First-principles data

* Nb2WCo4Cu [Pmmm]: DFT (r2SCAN) atomic volume 12.7 Å3/atom
* CrAu2 [I4/mmm], neutral V(Au) center, supercell size: 24 atoms: r2SCAN+rVV10 electronic DOS in a window of about ±0.4 eV centered on the Fermi energy 0.533 states/eV per atom, cell spin magnetic moment 0.086 μB, maximum spin magnetic moment on a single atom 3.861 μB